DFT results

At the r²SCAN shifted to the HSE06 gap level, SnO(SeO3) in Ima2 shows an energy at which direct absorption first reaches 1 per micrometre of 5.06 eV, a calculated energy difference ΔE (absorption onset minus band gap) of 1.32 eV, an energy at which direct absorption first reaches 10 per micrometre of 5.35 eV, an α at 589 nm (direct transitions only) of 0.00 per μm and an ideal solar cell efficiency for a 0.5 μm thick absorber with direct absorption only of 0.0 %. According to r²SCAN+rVV10 shifted to the HSE06 gap, CsBaTaS4 in P2_1/m has an energy at which direct absorption first reaches 1 per micrometre of 3.82 eV, a calculated energy difference ΔE (absorption onset minus band gap) of 0.20 eV, an energy at which direct absorption first reaches 10 per micrometre of 3.99 eV, an α at 589 nm (direct transitions only) of 0.00 per μm and an ideal solar cell efficiency for a 0.5 μm thick absorber with direct absorption only of 0.3 %. At the r²SCAN+rVV10 shifted to the HSE06 gap level, C11H19Cl2FeN2PS in P-1 shows an energy at which direct absorption first reaches 1 per micrometre of 3.38 eV, a calculated energy difference ΔE (absorption onset minus band gap) of 0.08 eV, an energy at which direct absorption first reaches 10 per micrometre of 5.88 eV, an α at 589 nm (direct transitions only) of 0.00 per μm and an ideal solar cell efficiency for a 0.5 μm thick absorber with direct absorption only of 0.6 %. According to r²SCAN shifted to the HSE06 gap, RbBa3BiO6 in R-3c has an energy at which direct absorption first reaches 1 per micrometre of 3.32 eV, a calculated energy difference ΔE (absorption onset minus band gap) of 0.20 eV, an energy at which direct absorption first reaches 10 per micrometre of 3.83 eV, an α at 589 nm (direct transitions only) of 0.00 per μm and an ideal solar cell efficiency for a 0.5 μm thick absorber with direct absorption only of 2.3 %. At the r²SCAN shifted to the HSE06 gap level, NaPb2IO6 in P2_1/c shows an energy at which direct absorption first reaches 1 per micrometre of 4.61 eV, a calculated energy difference ΔE (absorption onset minus band gap) of 0.25 eV, an energy at which direct absorption first reaches 10 per micrometre of 4.70 eV, an α at 589 nm (direct transitions only) of 0.00 per μm and an ideal solar cell efficiency for a 0.5 μm thick absorber with direct absorption only of 0.0 %. At the r²SCAN shifted to the HSE06 gap level, KZnNpO5 in C2/c shows an energy at which direct absorption first reaches 1 per micrometre of 3.55 eV, a calculated energy difference ΔE (absorption onset minus band gap) of 0.67 eV, an energy at which direct absorption first reaches 10 per micrometre of 3.77 eV, an α at 589 nm (direct transitions only) of 0.00 per μm and an ideal solar cell efficiency for a 0.5 μm thick absorber with direct absorption only of 1.8 %. According to r²SCAN+rVV10 shifted to the HSE06 gap, Sn2ICl3 in C2/m has an energy at which direct absorption first reaches 1 per micrometre of 3.23 eV, a calculated energy difference ΔE (absorption onset minus band gap) of 0.12 eV, an energy at which direct absorption first reaches 10 per micrometre of 3.91 eV, an α at 589 nm (direct transitions only) of 0.00 per μm and an ideal solar cell efficiency for a 0.5 μm thick absorber with direct absorption only of 2.4 %. At the r²SCAN shifted to the HSE06 gap level, MgMnS2 in R3m shows an energy at which direct absorption first reaches 1 per micrometre of 3.92 eV, a calculated energy difference ΔE (absorption onset minus band gap) of 0.30 eV, an energy at which direct absorption first reaches 10 per micrometre of 4.25 eV, an α at 589 nm (direct transitions only) of 0.00 per μm and an ideal solar cell efficiency for a 0.5 μm thick absorber with direct absorption only of 0.1 %. At the r²SCAN+rVV10 shifted to the HSE06 gap level, LiCaI3 in P2_1/m shows an energy at which direct absorption first reaches 1 per micrometre of 5.35 eV, a calculated energy difference ΔE (absorption onset minus band gap) of 0.58 eV, an energy at which direct absorption first reaches 10 per micrometre of 5.60 eV, an α at 589 nm (direct transitions only) of 0.00 per μm and an ideal solar cell efficiency for a 0.5 μm thick absorber with direct absorption only of 0.0 %. At the r²SCAN+rVV10 shifted to the HSE06 gap level, C5H13ClN2O in P2_1 shows an energy at which direct absorption first reaches 1 per micrometre of 6.83 eV, a calculated energy difference ΔE (absorption onset minus band gap) of 0.07 eV, an energy at which direct absorption first reaches 10 per micrometre of 7.16 eV, an α at 589 nm (direct transitions only) of 0.00 per μm and an ideal solar cell efficiency for a 0.5 μm thick absorber with direct absorption only of 0.0 %. At the r²SCAN+rVV10 shifted to the HSE06 gap level, SbF5 in C2/c shows an energy at which direct absorption first reaches 1 per micrometre of 6.80 eV, a calculated energy difference ΔE (absorption onset minus band gap) of 0.47 eV, an energy at which direct absorption first reaches 10 per micrometre of 7.17 eV, an α at 589 nm (direct transitions only) of 0.00 per μm and an ideal solar cell efficiency for a 0.5 μm thick absorber with direct absorption only of 0.0 %. At the r²SCAN shifted to the HSE06 gap level, K2HI2O6Cl in Pca2_1 shows an energy at which direct absorption first reaches 1 per micrometre of 4.40 eV, a calculated energy difference ΔE (absorption onset minus band gap) of 0.11 eV, an energy at which direct absorption first reaches 10 per micrometre of 4.47 eV, an α at 589 nm (direct transitions only) of 0.00 per μm and an ideal solar cell efficiency for a 0.5 μm thick absorber with direct absorption only of 0.0 %.